Calculated properties

When La₃Ag₉Ga₂ (space group Immm) is calculated with DFT-r2SCAN, the electrons per atom (filled shells, Ga 4s) is 1.4, the band centre from the Fermi level (filled shells, Ga 4s) is -6.33 eV, the electrons per atom (filled shells, Ga 4p) is 2.5 and the band centre from the Fermi level (filled shells, Ga 4p) is -2.64 eV.
We ran r2SCAN+rVV10 on Mg(SCN)2·4H2O (space group P21/c) and found that its mean Bader basin volume (N) is 20.3 Å³, its mean Bader basin volume (H) is 2.2 Å³, its mean Bader basin volume (Mg) is 4.6 Å³, its mean Bader basin volume (C) is 11.7 Å³, its mean Bader basin volume (O) is 18.6 Å³ and its mean Bader basin volume (S) is 31.0 Å³.
We ran r2SCAN+U on Mg₃₀ZnNiO₃₂ (space group P4/mmm) and found that its elastic constant (C11) is 311 GPa, its elastic constant (C12) is 98.1 GPa, its elastic constant (C13) is 98.0 GPa, its elastic constant (C33) is 311 GPa, its elastic constant (C44) is 152 GPa and its elastic constant (C66) is 152 GPa.
We ran DFT-r2SCAN on Li3Ca2USe6 (space group C2/m) and found that its mean Bader charge (Li) is 0.91 e, its mean Bader charge (Ca) is 1.49 e, its mean Bader charge (U) is 2.02 e and its mean Bader charge (Se) is -1.29 e.
We ran r2SCAN+rVV10 on Bi3O2S3 (space group I4/mmm) and found that its mean electron effective mass is 0.24 m_e.
We ran DFT-r2SCAN on Sc₃Ga₄Ge₂ (space group P-62m) and found that its states at the Fermi level per eV per atom of its element (Sc 3d) is 0.79, its states at the Fermi level per eV per atom of its element (Ga 4s) is 0.046, its states at the Fermi level per eV per atom of its element (Ga 4p) is 0.14, its states at the Fermi level per eV per atom of its element (Ge 4s) is 0.010 and its states at the Fermi level per eV per atom of its element (Ge 4p) is 0.12.
We ran r2SCAN+rVV10 shifted to the HSE06 gap on NaLiThBr6 (space group P-31c) and found that its onset of direct absorption at 1 per μm is 5.41 eV, its calculated onset above band gap is 0.02 eV, its onset of direct absorption at 10 per μm is 5.56 eV, its direct absorption at 589 nm is 0.00 per μm and its efficiency of an ideal solar cell 0.5 μm thick by direct absorption is 0.0 %.
We ran DFT-r2SCAN on ScMnSb₂ (space group P4/nmm) and found that its mean Bader charge (Sc) is 1.52 e, its mean Bader charge (Mn) is 0.46 e and its mean Bader charge (Sb) is -0.99 e.
When hexagonal terbium hydroxide is calculated with DFT-r2SCAN, the mean Bader basin volume (Tb) is 13.0 Å³, the mean Bader basin volume (O) is 13.1 Å³ and the mean Bader basin volume (H) is 2.8 Å³.
When Cs₂TiPo₃O₁₂ (space group R-3m) is calculated with DFT-HSE06, the calculated band gap is 1.46 eV.
When Gd₂(CN₂)₃ (space group R-3c) is calculated with r2SCAN shifted to the HSE06 gap, the refractive index at 589 nm (across c) is 1.71 and the refractive index at 589 nm (along c) is 2.28.
We ran r2SCAN+rVV10 shifted to the HSE06 gap on HgRuF₅ (space group C2/c) and found that its refractive index at long wavelengths is 2.05, its electronic permittivity is 4.20, its refractive index at 589 nm is 2.46, its birefringence at long wavelengths is 0.558, its birefringence at 589 nm is 1.231 and its onset of direct absorption at 1 per μm is 1.91 eV.